{"formula": "Ca4PdGa3", "sg": "#25", "xc": "r²SCAN", "remark": "metallic, and in good metals electrons carry most of the heat", "ratio of bulk modulus to shear modulus": 1.97, "longitudinal sound velocity [km s⁻¹]": 4.21, "transverse acoustic velocity [km s⁻¹]": 2.32, "v_m [km s⁻¹]": 2.58, "Debye temperature T_D [K]": 261, "minimum lattice thermal conductivity [W/mK]": 0.57}
{"formula": "Ca2Pd2Pt6P", "sg": "#38", "xc": "r²SCAN", "(ρλ)_max (worst transport axis) [×10⁻¹⁶ Ω m²]": 43.5}
{"formula": "FePt2Au", "sg": "#166", "xc": "r²SCAN", "free-carrier plasma energy without interband screening [eV]": 6.20, "lowest of the three principal unscreened plasma energies [eV]": 3.36, "first (lowest) plasmon energy [eV]": 23.25, "−Re(ε)/Im(ε) at a wavelength of 633 nm": 0.65, "α_s (opaque sample) [%]": 29, "VLT (10 nm film) [%]": 25}
{"formula": "Li2FeTeO6", "sg": "#1", "xc": "r2SCAN+U", "average Bader volume of Li [Å^3]": 2.9, "average Bader volume of Fe [Å^3]": 7.1, "average Bader volume of Te [Å^3]": 8.5, "average Bader volume of O [Å^3]": 12.7}
{"formula": "Co2IrO6", "sg": "#136", "xc": "r2SCAN+U", "formation energy per atom [eV per atom]": -1.04}
{"formula": "La2Cu5Ga3", "sg": "#72", "xc": "r²SCAN", "V/N [A^3/atom]": 18.0}
{"formula": "Y6Ru5Zn", "sg": "#65", "xc": "r²SCAN", "plasma frequency [eV]": 4.14, "rms electron group velocity at E_F [×10⁵ m/s]": 5.15, "resistivity–mean free path product (ρλ) [×10⁻¹⁶ Ω m²]": 16.2, "plasma frequency along the direction where it is lowest [eV]": 3.97, "ω_p,max [eV]": 4.36, "resistivity × MFP along the best axis [×10⁻¹⁶ Ω m²]": 14.8}
{"formula": "NiAlCr4S8", "sg": "F-43m", "xc": "r²SCAN", "C11 [GPa]": 156, "C12 [GPa]": 64.7, "C44 [GPa]": 51.6}
{"formula": "Mg4CuAg2", "sg": "#166", "xc": "r²SCAN", "shear elastic modulus [GPa]": 27.2, "Young's modulus [GPa]": 70.7, "lateral contraction ratio ν": 0.30, "mass per unit volume [g cm⁻³]": 4.71, "bulk modulus B [GPa]": 58.0, "universal elastic anisotropy index": 0.24}
{"formula": "ScTi4S8", "sg": "#166", "xc": "r²SCAN", "imaginary part of the dielectric constant due to interband transitions at 3 eV": 3.8, "imaginary part of the dielectric constant due to interband transitions at 5 eV": 10}
{"formula": "CaMgAg4", "sg": "#216", "xc": "r²SCAN", "real permittivity ε′ at 633 nm": -15, "Im(ε) at 633 nm": 7.2}
{"formula": "CaNb4O8", "sg": "#8", "xc": "r²SCAN", "remark": "metallic, and in good metals electrons carry most of the heat", "ratio of bulk modulus to shear modulus": 1.80, "longitudinal sound velocity [km s⁻¹]": 7.42, "transverse acoustic velocity [km s⁻¹]": 4.19, "v_m [km s⁻¹]": 4.66, "Debye temperature T_D [K]": 601, "minimum lattice thermal conductivity [W/mK]": 1.6}
{"formula": "Ca2CuRuO6", "sg": "#14", "xc": "r²SCAN", "electron effective mass m_e* at 5° from a [m0]": 2.2, "electron mass parallel to the b-axis [m0]": 2.8, "conduction-band effective mass at 5° from the normal to the (001) plane [m0]": 7.6}
{"formula": "Sr10Bi3Sb3", "sg": "#189", "xc": "r2SCAN+rVV10", "bismuth electric field gradient (V_zz) [×10²¹ V/m²]": 13.4, "bismuth electric field gradient (EFG) asymmetry parameter": 0.68, "magnitude of e²qQ/h at the Bi site [MHz]": 137, "highest nuclear quadrupole resonance frequency of bismuth [MHz]": 22.0, "antimony electric field gradient (V_zz) [×10²¹ V/m²]": 5.28, "antimony electric field gradient (EFG) asymmetry parameter": 0.82}
{"formula": "CrFe2Zn", "sg": "Cmmm", "xc": "r²SCAN", "electron occupation of the 3d subshell per chromium atom": 5.2, "mean energy of the filled chromium 3d states measured from the Fermi level [eV]": -2.17, "electron occupation of the 3d subshell per iron atom": 6.8, "mean energy of the filled iron 3d states measured from the Fermi level [eV]": -2.65, "electron occupation of the 3d subshell per zinc atom": 10, "mean energy of the filled zinc 3d states measured from the Fermi level [eV]": -7.76}
{"formula": "La2Pd3P4", "sg": "#115", "xc": "r²SCAN", "La 5d PDOS at E_F (states/eV/La atom)": 0.33, "La 4f PDOS at E_F (states/eV/La atom)": 0.099, "Pd 4d PDOS at E_F (states/eV/Pd atom)": 0.26, "P 3p PDOS at E_F (states/eV/P atom)": 0.28}
{"formula": "Tl2ZrBr5F", "sg": "#107", "xc": "r2SCAN+rVV10", "average Bader volume of Tl [Å^3]": 32.8, "average Bader volume of Zr [Å^3]": 11.9, "average Bader volume of Br [Å^3]": 34.8, "average Bader volume of F [Å^3]": 19.2}
{"formula": "K2Co3S4", "sg": "#69", "xc": "r²SCAN", "electron effective mass for density of states calculations [m0]": 1.4, "effective density of states at the conduction band edge at room temperature [per cm³]": 4.1e+19, "ΔE to next CB (same spin) [eV]": 0.38, "ΔE from CBM to opposite-spin CBM [eV]": 0.13, "hole effective mass m_p* [m0]": 6.6, "m_h* (DOS) [m0]": 7.6}
{"formula": "Ca2PdAs", "sg": "#11", "xc": "r²SCAN", "real permittivity ε′ at 633 nm": 8.5, "Im(ε) at 633 nm": 12}
{"formula": "Zn3Al", "sg": "Pmmm", "xc": "r²SCAN", "average QTAIM charge of Zn [e]": -0.20, "average QTAIM charge of Al [e]": 0.59}
{"formula": "Ti3Ir4Al8", "sg": "Fm-3m", "xc": "r²SCAN", "shear elastic modulus [GPa]": 103, "Young's modulus [GPa]": 258, "lateral contraction ratio ν": 0.26, "mass per unit volume [g cm⁻³]": 8.41, "bulk modulus B [GPa]": 176, "universal elastic anisotropy index": 0.15}
{"formula": "PaFeSi2", "sg": "#62", "case": "57Fe Mössbauer spectrum", "xc": "r²SCAN", "δ(Fe) relative to α-Fe [mm/s]": 0.09, "ΔE_Q(Fe) [mm/s]": -0.72, "iron electric field gradient (V_zz) [×10²¹ V/m²]": -4.07}
{"formula": "BaGaB4O8(OH)·H2O", "sg": "P-1", "xc": "r²SCAN", "m_h* (16° from b*) [m0]": 5.1, "effective mass of holes at 3° to the c-axis [m0]": 8.4, "hole effective mass at 16 degrees from the crystallographic a direction [m0]": 23}
{"formula": "SrPd6As4", "sg": "#187", "xc": "r²SCAN", "nearest-neighbour Pd–As distance [Å]": 2.49, "nearest-neighbour Sr–As distance [Å]": 3.15}